Computed values

At the HSE06 on r²SCAN geometries level, an O atom (bonded to 1 In and 2 Ga at 1.89 to 2.12 Å) in low-density amorphous InGaZnO4 (4.75 g/cm³) (pristine, quenched model 5) (remark: such values missed their lab check; a learned potential made the glass) shows a quadrupole coupling C_Q of ¹⁷O of 5.21 MHz.
According to LAK on r²SCAN geometries, an O atom (neighbours Ga at 1.82 Å (which has 3 O), Zn at 1.97 Å (4 O), In at 2.26 Å (6 O); 1.74 Å from the defect) at an O vacancy (charge 0; the missing O was bonded to 1 In, 1 Ga and 1 Zn; nearest metals Ga at 1.4 Å, Zn at 2.0 Å, In at 2.0 Å, In at 3.3 Å and Zn at 3.4 Å) in amorphous In-Ga-Zn oxide (In:Ga:Zn = 2:3:1) (remark: such values missed their lab check; a learned potential made the glass) has a quadrupole coupling C_Q of ¹⁷O of 4.04 MHz and a field-gradient asymmetry η of 0.43.
At the LAK on r²SCAN geometries level, an O atom (bonded to 3 In and 1 Zn; 3.89 Å from the defect) at an O vacancy holding two H (charge +2; as one H on metal and a hydroxyl; the missing O was bonded to 1 In and 3 Zn; nearest metals Zn at 1.8 Å, In at 2.0 Å, Zn at 2.4 Å, Zn at 2.4 Å and In at 3.6 Å) in amorphous In-Ga-Zn oxide (In:Ga:Zn = 5:1:6) (remark: such values missed their lab check; a learned potential made the glass; includes a lasting rearrangement of the glass) shows a quadrupole coupling C_Q of ¹⁷O of 2.51 MHz.
At the HSE06 on r²SCAN geometries level, an O atom (bonded to 4 In; 2.70 Å from the defect) at an O vacancy holding one H (charge +1; as H on metal; the missing O was bonded to 3 In and 1 Ga; nearest metals In at 2.2 Å, In at 2.2 Å, In at 2.3 Å, Ga at 2.4 Å and In at 3.1 Å) in amorphous 4:1:1 indium-gallium-zinc oxide (remark: such values missed their lab check; a learned potential made the glass) shows a quadrupole coupling C_Q of ¹⁷O of -2.42 MHz.
According to HSE06 on r²SCAN geometries, an O atom (bonded to 2 In and 1 Ga at 1.81 to 2.14 Å) in amorphous In-Ga oxide (In:Ga = 2:1) (defect-free, quenched sample 2) (remark: such values missed their lab check; a learned potential made the glass) has a quadrupole coupling C_Q of ¹⁷O of 6.08 MHz.
At the LAK on r²SCAN geometries level, an O atom (bonded to 2 In and 1 Ga; 3.24 Å from the defect) at interstitial H (charge -1; as H on metal; nearest metals In at 1.8 Å, Ga at 1.9 Å, Zn at 3.3 Å, In at 3.4 Å and In at 3.4 Å) in amorphous 2:2:1 indium-gallium-zinc oxide (remark: such values missed their lab check; a learned potential made the glass; usually not the lowest form at this charge; includes a lasting rearrangement of the glass) shows a quadrupole coupling C_Q of ¹⁷O of 2.54 MHz.
At the HSE06 on r²SCAN geometries level, an O atom (bonded to 3 In and 1 Zn; 3.11 Å from the defect) at an O vacancy (charge 0; the missing O was bonded to 3 In; nearest metals In at 1.8 Å, In at 1.9 Å, In at 2.5 Å, In at 3.2 Å and Zn at 3.5 Å) in amorphous 2:1:2 indium-gallium-zinc oxide (remark: such values missed their lab check; a learned potential made the glass) shows a quadrupole coupling C_Q of ¹⁷O of 1.87 MHz.
At the HSE06 on r²SCAN geometries level, an O atom (neighbours Ga at 1.90 Å (which has 4 O), Zn at 1.96 Å (4 O), Zn at 2.04 Å (4 O), Zn at 2.05 Å (4 O); 2.46 Å from the defect) at interstitial H (charge -1; as H on metal; nearest metals Ga at 1.6 Å, Zn at 2.0 Å, Zn at 2.8 Å, Zn at 2.9 Å and Zn at 3.1 Å) in amorphous Ga-Zn oxide (Ga:Zn = 1:5) (remark: such values missed their lab check; a learned potential made the glass; usually not the lowest form at this charge; includes a lasting rearrangement of the glass; the sign means little, as η is near 1) shows a quadrupole coupling C_Q of ¹⁷O of 2.07 MHz and a field-gradient asymmetry η of 0.92.